DFT results

formula; method; remark; result
amorphous Sn77Zr23 oxide; r²SCAN+rVV10; a learned potential made the glass; "harmonic phonon specific heat at 100 K 0.159 kJ/(kg K); harmonic phonon specific heat at 150 K 0.241 kJ/(kg K); harmonic phonon specific heat at 200 K 0.306 kJ/(kg K); harmonic phonon specific heat at 250 K 0.355 kJ/(kg K); harmonic phonon specific heat at 300 K 0.391 kJ/(kg K); harmonic phonon specific heat at 400 K 0.436 kJ/(kg K)"
amorphous Ni44P25Pt16Au15; r²SCAN; a learned potential made the glass; "harmonic phonon specific heat at 100 K 0.158 kJ/(kg K); harmonic phonon specific heat at 150 K 0.199 kJ/(kg K); harmonic phonon specific heat at 200 K 0.222 kJ/(kg K); harmonic phonon specific heat at 250 K 0.235 kJ/(kg K); harmonic phonon specific heat at 300 K 0.243 kJ/(kg K); harmonic phonon specific heat at 400 K 0.252 kJ/(kg K)"
amorphous Fe57B20Hf13W10; r²SCAN; a learned potential made the glass; "harmonic phonon specific heat at 500 K 0.312 kJ/(kg K); harmonic phonon specific heat at 600 K 0.317 kJ/(kg K)"
amorphous Sb27Ge8Se57Te8; r²SCAN+rVV10; a learned potential made the glass; "harmonic phonon specific heat at 100 K 0.199 kJ/(kg K); harmonic phonon specific heat at 150 K 0.230 kJ/(kg K); harmonic phonon specific heat at 200 K 0.244 kJ/(kg K); harmonic phonon specific heat at 250 K 0.251 kJ/(kg K); harmonic phonon specific heat at 300 K 0.255 kJ/(kg K); harmonic phonon specific heat at 400 K 0.260 kJ/(kg K)"
amorphous Sc40O60; r²SCAN+rVV10; a learned potential made the glass; "harmonic phonon specific heat at 100 K 0.232 kJ/(kg K); harmonic phonon specific heat at 150 K 0.397 kJ/(kg K); harmonic phonon specific heat at 200 K 0.527 kJ/(kg K); harmonic phonon specific heat at 250 K 0.620 kJ/(kg K); harmonic phonon specific heat at 300 K 0.686 kJ/(kg K); harmonic phonon specific heat at 400 K 0.767 kJ/(kg K)"
amorphous 56ZrO2–44TiO2 (mol%); r²SCAN+rVV10; a learned potential made the glass; "harmonic phonon specific heat at 100 K 0.193 kJ/(kg K); harmonic phonon specific heat at 150 K 0.314 kJ/(kg K); harmonic phonon specific heat at 200 K 0.410 kJ/(kg K); harmonic phonon specific heat at 250 K 0.481 kJ/(kg K); harmonic phonon specific heat at 300 K 0.533 kJ/(kg K); harmonic phonon specific heat at 400 K 0.599 kJ/(kg K)"
amorphous 46.9HfO2–29.6ZrO2–13Ta2O5–10.5Nb2O5 (mol%); r²SCAN+rVV10; a learned potential made the glass; "harmonic phonon specific heat at 100 K 0.137 kJ/(kg K); harmonic phonon specific heat at 150 K 0.206 kJ/(kg K); harmonic phonon specific heat at 200 K 0.261 kJ/(kg K); harmonic phonon specific heat at 250 K 0.302 kJ/(kg K); harmonic phonon specific heat at 300 K 0.332 kJ/(kg K); harmonic phonon specific heat at 400 K 0.372 kJ/(kg K)"
amorphous Si91O9 (density 2.122 g/cm³); r²SCAN+rVV10; a learned potential made the glass; "harmonic phonon specific heat at 500 K 0.844 kJ/(kg K); harmonic phonon specific heat at 600 K 0.866 kJ/(kg K)"
amorphous 60Ta2O5–40Nb2O5 (mol%); r²SCAN+rVV10; a learned potential made the glass; "harmonic phonon specific heat at 100 K 0.149 kJ/(kg K); harmonic phonon specific heat at 150 K 0.221 kJ/(kg K); harmonic phonon specific heat at 200 K 0.275 kJ/(kg K); harmonic phonon specific heat at 250 K 0.316 kJ/(kg K); harmonic phonon specific heat at 300 K 0.347 kJ/(kg K); harmonic phonon specific heat at 400 K 0.388 kJ/(kg K)"
amorphous Si31As19Se37Te13; r²SCAN+rVV10; a learned potential made the glass; "harmonic phonon specific heat at 100 K 0.210 kJ/(kg K); harmonic phonon specific heat at 150 K 0.261 kJ/(kg K); harmonic phonon specific heat at 200 K 0.294 kJ/(kg K); harmonic phonon specific heat at 250 K 0.314 kJ/(kg K); harmonic phonon specific heat at 300 K 0.326 kJ/(kg K); harmonic phonon specific heat at 400 K 0.341 kJ/(kg K)"
amorphous Sb17As13Te70; r²SCAN+rVV10; a learned potential made the glass; "harmonic phonon specific heat at 100 K 0.174 kJ/(kg K); harmonic phonon specific heat at 150 K 0.191 kJ/(kg K); harmonic phonon specific heat at 200 K 0.198 kJ/(kg K); harmonic phonon specific heat at 250 K 0.202 kJ/(kg K); harmonic phonon specific heat at 300 K 0.204 kJ/(kg K); harmonic phonon specific heat at 400 K 0.206 kJ/(kg K)"
amorphous Hf0.5La0.39Si0.11O0.775N0.687; r²SCAN+rVV10; a learned potential made the glass; "harmonic phonon specific heat at 500 K 0.327 kJ/(kg K); harmonic phonon specific heat at 600 K 0.337 kJ/(kg K)"
amorphous 27.6La2O3–50.7HfO2–21.6Al2O3 (mol%); r²SCAN+rVV10; a learned potential made the glass; "harmonic phonon specific heat at 100 K 0.151 kJ/(kg K); harmonic phonon specific heat at 150 K 0.221 kJ/(kg K); harmonic phonon specific heat at 200 K 0.275 kJ/(kg K); harmonic phonon specific heat at 250 K 0.316 kJ/(kg K); harmonic phonon specific heat at 300 K 0.345 kJ/(kg K); harmonic phonon specific heat at 400 K 0.383 kJ/(kg K)"
amorphous Si66La34 oxide; r²SCAN+rVV10; a learned potential made the glass; "harmonic phonon specific heat at 100 K 0.209 kJ/(kg K); harmonic phonon specific heat at 150 K 0.306 kJ/(kg K); harmonic phonon specific heat at 200 K 0.382 kJ/(kg K); harmonic phonon specific heat at 250 K 0.443 kJ/(kg K); harmonic phonon specific heat at 300 K 0.493 kJ/(kg K); harmonic phonon specific heat at 400 K 0.565 kJ/(kg K)"
amorphous Si67H33 at 1.836 g/cm³; r²SCAN+rVV10; "a learned potential made the glass; the alloy has partly unmixed"; "harmonic phonon specific heat at 500 K 1.04 kJ/(kg K); harmonic phonon specific heat at 600 K 1.09 kJ/(kg K)"
amorphous 61HfO2–13Al2O3–26SrO (mol%); r²SCAN+rVV10; a learned potential made the glass; "harmonic phonon specific heat at 500 K 0.395 kJ/(kg K); harmonic phonon specific heat at 600 K 0.409 kJ/(kg K)"
amorphous Ti50Al50; r²SCAN; "a learned potential made the glass; some cells are partly ordered"; "harmonic phonon specific heat at 100 K 0.301 kJ/(kg K); harmonic phonon specific heat at 150 K 0.440 kJ/(kg K); harmonic phonon specific heat at 200 K 0.518 kJ/(kg K); harmonic phonon specific heat at 250 K 0.564 kJ/(kg K); harmonic phonon specific heat at 300 K 0.592 kJ/(kg K); harmonic phonon specific heat at 400 K 0.623 kJ/(kg K)"
amorphous 61.2HfO2–25Al2O3–13.7ZnO (mol%); r²SCAN+rVV10; a learned potential made the glass; "harmonic phonon specific heat at 100 K 0.137 kJ/(kg K); harmonic phonon specific heat at 150 K 0.213 kJ/(kg K); harmonic phonon specific heat at 200 K 0.277 kJ/(kg K); harmonic phonon specific heat at 250 K 0.326 kJ/(kg K); harmonic phonon specific heat at 300 K 0.364 kJ/(kg K); harmonic phonon specific heat at 400 K 0.413 kJ/(kg K)"
amorphous Hf0.56Sc0.33Si0.11O0.734N0.734; r²SCAN+rVV10; a learned potential made the glass; "harmonic phonon specific heat at 500 K 0.387 kJ/(kg K); harmonic phonon specific heat at 600 K 0.402 kJ/(kg K)"
amorphous 35.5ZrO2–32.3TiO2–24.7HfO2–7.5Al2O3 (mol%); r²SCAN+rVV10; a learned potential made the glass; "harmonic phonon specific heat at 100 K 0.165 kJ/(kg K); harmonic phonon specific heat at 150 K 0.262 kJ/(kg K); harmonic phonon specific heat at 200 K 0.341 kJ/(kg K); harmonic phonon specific heat at 250 K 0.401 kJ/(kg K); harmonic phonon specific heat at 300 K 0.445 kJ/(kg K); harmonic phonon specific heat at 400 K 0.502 kJ/(kg K)"
amorphous Hf0.54Al0.23Si0.23O0.754N0.754; r²SCAN+rVV10; a learned potential made the glass; "harmonic phonon specific heat at 500 K 0.405 kJ/(kg K); harmonic phonon specific heat at 600 K 0.423 kJ/(kg K)"
amorphous Si17Te56Se27; r²SCAN+rVV10; a learned potential made the glass; "harmonic phonon specific heat at 100 K 0.183 kJ/(kg K); harmonic phonon specific heat at 150 K 0.210 kJ/(kg K); harmonic phonon specific heat at 200 K 0.225 kJ/(kg K); harmonic phonon specific heat at 250 K 0.234 kJ/(kg K); harmonic phonon specific heat at 300 K 0.240 kJ/(kg K); harmonic phonon specific heat at 400 K 0.246 kJ/(kg K)"
amorphous 61ZrO2–39SrO (mol%); r²SCAN+rVV10; a learned potential made the glass; "harmonic phonon specific heat at 500 K 0.514 kJ/(kg K); harmonic phonon specific heat at 600 K 0.528 kJ/(kg K)"
amorphous Mg70Cu24Ag6; r²SCAN; a learned potential made the glass; "harmonic phonon specific heat at 500 K 0.628 kJ/(kg K); harmonic phonon specific heat at 600 K 0.633 kJ/(kg K)"
amorphous Si oxynitride with 69% N; r²SCAN+rVV10; a learned potential made the glass; "harmonic phonon specific heat at 100 K 0.178 kJ/(kg K); harmonic phonon specific heat at 150 K 0.328 kJ/(kg K); harmonic phonon specific heat at 200 K 0.468 kJ/(kg K); harmonic phonon specific heat at 250 K 0.590 kJ/(kg K); harmonic phonon specific heat at 300 K 0.695 kJ/(kg K); harmonic phonon specific heat at 400 K 0.853 kJ/(kg K)"
amorphous Sb32Te55Se13; r²SCAN+rVV10; a learned potential made the glass; "harmonic phonon specific heat at 500 K 0.207 kJ/(kg K); harmonic phonon specific heat at 600 K 0.208 kJ/(kg K)"
amorphous 93.6HfO2–6.4Y2O3 (mol%); r²SCAN+rVV10; a learned potential made the glass; "harmonic phonon specific heat at 100 K 0.120 kJ/(kg K); harmonic phonon specific heat at 150 K 0.177 kJ/(kg K); harmonic phonon specific heat at 200 K 0.223 kJ/(kg K); harmonic phonon specific heat at 250 K 0.257 kJ/(kg K); harmonic phonon specific heat at 300 K 0.281 kJ/(kg K); harmonic phonon specific heat at 400 K 0.313 kJ/(kg K)"
amorphous Si95Li5 oxide; r²SCAN+rVV10; a learned potential made the glass; "harmonic phonon specific heat at 100 K 0.263 kJ/(kg K); harmonic phonon specific heat at 150 K 0.416 kJ/(kg K); harmonic phonon specific heat at 200 K 0.545 kJ/(kg K); harmonic phonon specific heat at 250 K 0.654 kJ/(kg K); harmonic phonon specific heat at 300 K 0.746 kJ/(kg K); harmonic phonon specific heat at 400 K 0.888 kJ/(kg K)"
amorphous Ge31Se57S12; r²SCAN+rVV10; a learned potential made the glass; "harmonic phonon specific heat at 500 K 0.340 kJ/(kg K); harmonic phonon specific heat at 600 K 0.343 kJ/(kg K)"
amorphous Co83Zr10Ta7; r²SCAN; "a learned potential made the glass; some cells are partly ordered"; "harmonic phonon specific heat at 100 K 0.207 kJ/(kg K); harmonic phonon specific heat at 150 K 0.271 kJ/(kg K); harmonic phonon specific heat at 200 K 0.302 kJ/(kg K); harmonic phonon specific heat at 250 K 0.319 kJ/(kg K); harmonic phonon specific heat at 300 K 0.328 kJ/(kg K); harmonic phonon specific heat at 400 K 0.339 kJ/(kg K)"
amorphous Co78B22; r²SCAN; a learned potential made the glass; "harmonic phonon specific heat at 100 K 0.225 kJ/(kg K); harmonic phonon specific heat at 150 K 0.321 kJ/(kg K); harmonic phonon specific heat at 200 K 0.380 kJ/(kg K); harmonic phonon specific heat at 250 K 0.417 kJ/(kg K); harmonic phonon specific heat at 300 K 0.442 kJ/(kg K); harmonic phonon specific heat at 400 K 0.470 kJ/(kg K)"
amorphous 68.5Nb2O5–11.7Ta2O5–19.8WO3 (mol%); r²SCAN+rVV10; "a learned potential made the glass; the cells have voids"; "harmonic phonon specific heat at 500 K 0.500 kJ/(kg K); harmonic phonon specific heat at 600 K 0.519 kJ/(kg K)"